First-principles data

Crystal & Case & Functional & Remark & Ground-state partial charge on Zr from Bader analysis [e] & QTAIM charge of Zr in the presence of the core hole, including the hole's charge [e] & Bader electrons gained by the adsorbate upon core-hole creation (overestimates the charge transfer) \\
\hline
chlorinated α-Al2O3(0001), with 5.1 terminal Cl and 5.1 bridging OH per nm² & Zr atom (in C6H18N3Zr; bonded to 3 N, and to O and Cl of the surface) of the adsorbed product of the step O-H* + Zr(NMe2)4 → O-Zr(NMe2)3* + HNMe2, coverage 0.73 per nm² & r²SCAN on r²SCAN+rVV10 geometries & the product may have lower forms & 2.35 & 2.25 & 0.26 \\